When interstitial H in K2Na3In4I9 (I4/mmm) is calculated with r2SCAN+rVV10, against HSE06's band edges, the donor energy level below the bottom of the conduction band is 1.46 eV, the acceptor level above the VBM is 0.32 eV, the deepest defect level measured from the nearest band edge is 0.32 eV and the H⁺ interstitial formation energy at the valence band edge is 1.59 eV.

We ran r2SCAN, against HSE06's band edges on H_i in LaCu3SeS2 (Pnma) and found that its donor energy level below the bottom of the conduction band is 1.15 eV, its acceptor level above the VBM is 0.74 eV, its deepest defect level measured from the nearest band edge is 0.74 eV and its H⁺ interstitial formation energy at the valence band edge is 1.09 eV.

We ran r2SCAN, against HSE06's band edges on interstitial H in ZnBe3Te4 (P-43m) and found that its donor energy level below the bottom of the conduction band is 1.91 eV, its acceptor level above the VBM is 0.80 eV, its deepest defect level measured from the nearest band edge is 0.80 eV and its H⁺ interstitial formation energy at the valence band edge is 1.43 eV.

We ran a hydrogen-like model (on r2SCAN+rVV10's band mass) on H_i in 1T-Sc2CCl2 (P-3m1) (remark: a hydrogen-like estimate) and found that its donor energy level below the bottom of the conduction band is 0.03 eV and its deepest defect level measured from the nearest band edge is 0.03 eV.

When Mg_Sc in BiScO4 (P2/c) is calculated with r2SCAN, against HSE06's band edges, the donor energy level below the bottom of the conduction band is 1.52 eV, the acceptor level above the VBM is 1.06 eV and the deepest defect level measured from the nearest band edge is 1.06 eV.

We ran r2SCAN, against HSE06's band edges on H_i in BeGa2O4 (R-3) and found that its donor energy level below the bottom of the conduction band is 0.72 eV, its acceptor level above the VBM is 4.28 eV, its deepest defect level measured from the nearest band edge is 0.72 eV and its defect formation energy of the +1 hydrogen interstitial at the valence band edge with respect to gaseous H2 is -2.14 eV.

When H_i in CuHgTeI (Pna21) is calculated with r2SCAN+rVV10, against HSE06's band edges, the donor energy level below the bottom of the conduction band is 1.03 eV, the acceptor level above the VBM is 0.68 eV, the deepest defect level measured from the nearest band edge is 0.68 eV and the H⁺ interstitial formation energy at the valence band edge is 1.14 eV.

We ran r2SCAN, against HSE06's band edges on H_i in HoZnPO (R-3m) (remark: 4f levels left out) and found that its donor energy level below the bottom of the conduction band is 1.76 eV, its acceptor level above the VBM is 0.15 eV and its deepest defect level measured from the nearest band edge is 0.15 eV.

When H_i in Pb2SeI2 (R-3m) is calculated with r2SCAN+rVV10, against HSE06's band edges, the donor energy level below the bottom of the conduction band is 0.75 eV, the acceptor level above the VBM is 1.11 eV, the deepest defect level measured from the nearest band edge is 0.75 eV and the H⁺ interstitial formation energy at the valence band edge is 0.75 eV.

When Be_Al in AgAlSnSe4 (I-4) is calculated with r2SCAN, against HSE06's band edges, the donor energy level below the bottom of the conduction band is 1.67 eV, the acceptor level above the VBM is 0.37 eV, the deepest defect level measured from the nearest band edge is 0.37 eV, the defect emission peak energy is 1.74 eV and the classical capture barrier height in the configuration coordinate diagram is 9.53 eV.

We ran r2SCAN+rVV10, against HSE06's band edges on H_i in ordered Hg0.25Cd0.75Se2 (R-3) and found that its donor energy level below the bottom of the conduction band is 0.90 eV, its acceptor level above the VBM is 0.22 eV, its deepest defect level measured from the nearest band edge is 0.22 eV and its H⁺ interstitial formation energy at the valence band edge is 1.23 eV.

When Te on I's site in ThPI (R-3m) is calculated with r2SCAN+rVV10, against HSE06's band edges, the donor energy level below the bottom of the conduction band is 1.56 eV, the acceptor level above the VBM is 0.23 eV and the deepest defect level measured from the nearest band edge is 0.23 eV.